Simulation summary

Task: estimate the DFT (LDA) result for 1T-SnSe2 (space group P-3m1) (at 8 GPa).
Answer: lowest optical phonon at the zone centre (negative if imaginary) 160.7 cm⁻¹

Task: estimate the PBE+D3(BJ) result for Zn2PCl (space group P3m1).
Answer: bulk modulus 39 GPa

Task: estimate the DFT (PBEsol) result for Mg2LiIr3In2 (space group P-4m2).
Answer: volume 16.0 Å³ per atom

Q: What does HSE03 give for orthorhombic Al<sub>2</sub>ZrO<sub>5</sub> (space group Cmcm, #63) (+3% biaxial (001) strain at constant perpendicular cell length)?
A: The computed smallest direct gap is 6.221 eV.